- rhombohedral Sc2Zr10Ga4C7Br in R3m: r2SCAN shear modulus 94 GPa, elastic modulus (E) 229 GPa